Computed values

Li2S (lithium sulfide) (Pnma), -1.5% biaxial strain in the (100) plane
functional: DFT-r2SCAN
remark: doubtful: two programs disagree under PBEsol
lattice constant c: 7.115 Å

Ge3C (P3m1), -0.8% biaxial strain in the (10-10) plane
functional: DFT-r2SCAN
lattice constant c: 6.037 Å
density: 5.641 g/cm³
mean distance to the nearest neighbour: 2.116 Å
shortest distance from Ge to its first shell of neighbours: 1.997 Å
longest distance from Ge to its first shell of neighbours: 2.425 Å
strain normal to the (10-10) plane: 0.475 %

lead hafnium titanium oxide Pb3HfTi2O9 (P4mm)
functional: DFT-HSE06
remark: doubtful: two programs disagree under PBEsol
lattice constant c: 13.35 Å

Fe-Cu-Ga compound FeCu2Ga4 (I4/mmm), -1% biaxial strain in the (100) plane
functional: DFT-r2SCAN
lattice constant c: 11.84 Å
density: 8.018 g/cm³
mean distance to the nearest neighbour: 2.430 Å
shortest distance from Ga to its first shell of neighbours: 2.397 Å
longest distance from Ga to its first shell of neighbours: 2.843 Å
strain normal to the (100) plane: 0.663 %

indium aluminum arsenide In3AlAs4 (R3m), +0.8% uniaxial strain along [11-20]
functional: DFT-r2SCAN
lattice constant c: 41.56 Å
density: 5.137 g/cm³
mean distance to the nearest neighbour: 2.569 Å
shortest distance from In to its first shell of neighbours: 2.619 Å
longest distance from In to its first shell of neighbours: 2.656 Å
mean transverse strain: -0.213 %

gold indium telluride AuInTe4 (C2/m), -3% biaxial strain in the (001) plane
functional: DFT-PBEsol
remark: doubtful
lattice constant c: 7.276 Å
density: 8.428 g/cm³
shortest distance from In to its first shell of neighbours: 2.888 Å
longest distance from In to its first shell of neighbours: 3.014 Å
strain normal to the (001) plane: 4.347 %

Ga3N2As (P3m1), +1% biaxial strain in the (10-10) plane
functional: DFT-r2SCAN
lattice constant c: 17.33 Å
density: 5.814 g/cm³
mean distance to the nearest neighbour: 2.055 Å
shortest distance from As to its first shell of neighbours: 2.306 Å
longest distance from As to its first shell of neighbours: 2.497 Å
strain normal to the (10-10) plane: -0.684 %

Al2SiS (I-42d), +1% uniaxial strain along [100]
functional: DFT-r2SCAN
lattice constant c: 11.22 Å
density: 2.189 g/cm³
mean distance to the nearest neighbour: 2.408 Å
shortest distance from S to its first shell of neighbours: 2.420 Å
longest distance from S to its first shell of neighbours: 2.426 Å
mean transverse strain: -0.344 %

MgZn4S3Se2 (R3m), +1.2% uniaxial strain along [1-100]
functional: DFT-PBEsol
lattice constant c: 47.85 Å
density: 4.228 g/cm³
mean distance to the nearest neighbour: 2.369 Å
shortest distance from Mg to its first shell of neighbours: 2.414 Å
longest distance from Mg to its first shell of neighbours: 2.454 Å
mean transverse strain: -0.363 %

Ta2W2Mo (I4mm), +1% uniaxial strain along [100]
functional: DFT-r2SCAN
lattice constant c: 16.06 Å
density: 16.50 g/cm³
mean distance to the nearest neighbour: 2.760 Å
shortest distance from W to its first shell of neighbours: 2.728 Å
longest distance from W to its first shell of neighbours: 3.264 Å
mean transverse strain: -0.286 %

Hf4Ta4Se3S (I4mm)
functional: r2SCAN+D3(BJ)
remark: doubtful: two programs disagree under rVV10
lattice constant c: 19.18 Å

Y-Co-Al compound YCoAl5 (P4/mmm), +1% uniaxial strain along [100]
functional: DFT-r2SCAN
lattice constant c: 6.818 Å
density: 3.906 g/cm³
mean distance to the nearest neighbour: 2.603 Å
shortest distance from Al to its first shell of neighbours: 2.448 Å
longest distance from Al to its first shell of neighbours: 2.999 Å
mean transverse strain: -0.158 %

NaCdPO4 (sodium cadmium phosphate) (I-4), +3% biaxial strain in the (100) plane
functional: DFT-r2SCAN
lattice constant c: 7.854 Å
density: 3.461 g/cm³
mean distance to the nearest neighbour: 1.746 Å
shortest distance from Na to its first shell of neighbours: 2.307 Å
longest distance from Na to its first shell of neighbours: 2.339 Å
strain normal to the (100) plane: -3.389 %

wurtzite boron arsenide, +1% biaxial strain in the (10-10) plane
functional: DFT-r2SCAN
lattice constant c: 5.634 Å
density: 5.106 g/cm³
mean distance to the nearest neighbour: 2.070 Å
shortest distance from B to its first shell of neighbours: 2.070 Å
longest distance from B to its first shell of neighbours: 2.106 Å
strain normal to the (10-10) plane: -0.216 %
experimental value: unstrained BAs (zincblende, F-43m): density = 5.22 g/cm³ (300 K)

wurtzite ZnS (P63mc), -1% biaxial strain in the (10-10) plane
functional: DFT-r2SCAN
lattice constant c: 6.182 Å
density: 4.183 g/cm³
mean distance to the nearest neighbour: 2.324 Å
shortest distance from Zn to its first shell of neighbours: 2.324 Å
longest distance from Zn to its first shell of neighbours: 2.328 Å
strain normal to the (10-10) plane: 0.832 %
experimental value: unstrained ZnS (hexagonal, P63mc): a = 3.822, c = 6.259 Å; unstrained ZnS (wurtzite 2H, P63mc): density = 4.09 g/cm³ (X-ray density)

barium lithium gold arsenide Ba2LiAuAs2 (P-6m2), +2% biaxial strain in the (10-10) plane
functional: DFT-r2SCAN
lattice constant c: 9.189 Å
density: 6.169 g/cm³
mean distance to the nearest neighbour: 2.912 Å
shortest distance from As to its first shell of neighbours: 2.618 Å
longest distance from As to its first shell of neighbours: 2.685 Å
strain normal to the (10-10) plane: -1.064 %

rubidium sodium indium fluoride Rb2NaInF6 (I4/m), +1.2% biaxial strain in the (110) plane
functional: DFT-PBEsol
lattice constant c: 8.803 Å
density: 4.215 g/cm³
mean distance to the nearest neighbour: 2.280 Å
shortest distance from In to its first shell of neighbours: 2.076 Å
longest distance from In to its first shell of neighbours: 2.089 Å
strain normal to the (110) plane: -0.690 %

Au3Si (Pmmm)
functional: DFT-PBEsol
remark: doubtful
lattice constant c: 5.538 Å

zirconium nickel phosphide ZrNi2P2 (I4/mmm), +0.5% biaxial strain in the (100) plane
functional: DFT-r2SCAN
lattice constant c: 9.505 Å
density: 6.925 g/cm³
mean distance to the nearest neighbour: 2.349 Å
shortest distance from Ni to its first shell of neighbours: 2.225 Å
longest distance from Ni to its first shell of neighbours: 2.235 Å
strain normal to the (100) plane: -0.381 %

BaFe2PAs (I4mm), -1.5% uniaxial strain along [100]
functional: DFT-r2SCAN
lattice constant c: 12.66 Å
density: 6.377 g/cm³
mean distance to the nearest neighbour: 2.434 Å
shortest distance from As to its first shell of neighbours: 2.292 Å
longest distance from As to its first shell of neighbours: 2.305 Å
mean transverse strain: 0.473 %

Al2TeSe4 (I4/m), -3% uniaxial strain along [110]
functional: DFT-r2SCAN
lattice constant c: 6.400 Å
density: 4.487 g/cm³
mean distance to the nearest neighbour: 2.473 Å
shortest distance from Te to its first shell of neighbours: 2.832 Å
longest distance from Te to its first shell of neighbours: 2.837 Å
mean transverse strain: 0.343 %

In4GeS3 (I4/mmm), +1% uniaxial strain along [100]
functional: DFT-r2SCAN
lattice constant c: 11.18 Å
density: 5.867 g/cm³
mean distance to the nearest neighbour: 2.786 Å
shortest distance from Ge to its first shell of neighbours: 2.772 Å
longest distance from Ge to its first shell of neighbours: 2.838 Å
mean transverse strain: -0.282 %

Zr-Pt-Ag-Au compound Zr8Pt2AgAu (I4/mmm), -1.6% biaxial strain in the (100) plane
functional: DFT-r2SCAN
lattice constant c: 21.86 Å
density: 9.705 g/cm³
mean distance to the nearest neighbour: 2.896 Å
shortest distance from Au to its first shell of neighbours: 2.948 Å
longest distance from Au to its first shell of neighbours: 3.341 Å
strain normal to the (100) plane: 1.781 %

CO2 (carbon dioxide) (R-3c), at 1 GPa
functional: r2SCAN+D3(BJ)
lattice constant c: 11.78 Å
density: 1.896 g/cm³
mean distance to the nearest neighbour: 1.159 Å
shortest distance from O to its first shell of neighbours: 1.159 Å
longest distance from O to its first shell of neighbours: 1.160 Å
experimental value: CO2 (dry ice, Pa-3) at ambient pressure: density = 1560 kg/m³